Al8PAs3Sb4 (space group C2), +1.5% uniaxial strain along [010] by r2SCAN meta-GGA → electron effective mass 0.34 m_0
Cu2AuAl (space group P4/mmm) by PET-OMAD-S (machine-learned potential) → elastic constant C11 131.5 GPa, elastic constant C12 133.3 GPa, elastic constant C13 128.7 GPa, elastic constant C33 195.5 GPa, elastic constant C44 77.23 GPa
Ba2HfSe4 (space group P21/m) by vdW-DF3-opt2 → computed minimum direct band gap 2.106 eV
C4H6Te4 (space group P21/c) by rVV10 → DOS within ~0.4 eV of E_F 0.136 states/eV per atom
BeCuSe2 (space group I-42d) by MS2 → DOS within ~0.2 eV of E_F 0.685 states/eV per atom
BeCd3S2Se2 (space group R3m), on the lattice of BeZn3S2Se2 by evGW@r²SCAN → computed minimum direct band gap 2.873 eV
CrTiHf2N4 (space group Pmm2), -0.8% (100) biaxial strain by r2SCAN meta-GGA → magnetic moment 0.29 μB per atom
TaV15 (space group Cmmm) by r2SCAN meta-GGA → atomic volume 13.6 Å^3/atom
Ag4Hg (space group Immm) by DFT (PBEsol) → Debye temperature derived from elastic moduli 200.8 K
AlFe4 (space group I4/m) by r²SCAN-L → DOS within ~0.2 eV of E_F 0.557 states/eV per atom, spin polarization near E_F -17.62 %, maximum local spin moment 2.339 Bohr magnetons
MoPtO4 (space group P2/c), in the NiMoO4 lattice by DFT (PBEsol) → DOS within ~0.4 eV of E_F 0.267 states/eV per atom
Cu2Fe5V (space group I4/mmm) by SevenNet-0 (machine-learned potential) → atomic volume 11.6 Å^3/atom
PdTiSi (space group P-62m) by DFT (PBEsol) → atomic volume 14.5 Å^3/atom
HfAuF6 (space group Fm-3m) by SOGGA → DOS within ~0.2 eV of E_F 0.698 states/eV per atom
Mn3FeCo2Ni6 (space group Pmm2) by DFT (PBEsol) → magnetic moment 1.31 μB per atom
MgSr2Br6 (space group C2/m) by PET-MAD-S 1.6+D3(BJ) (machine-learned potential) → atomic volume 29.3 Å^3/atom